DFT results

PBE0-D3(BJ) run on gas-phase reaction LuCl3 → LuCl2 + Cl finished: Lu-Cl bond length to the leaving ligand in the reactant = 2.390 Å, Wiberg-Mayer bond order to the leaving group (total) = 0.98, reciprocal of the compliance constant of the bond that breaks = 206 N/m, q_Bader(LG), reactant (LG = leaving group) = -0.71 e, vertical bond dissociation energy, electronic energy only = 502 kJ mol⁻¹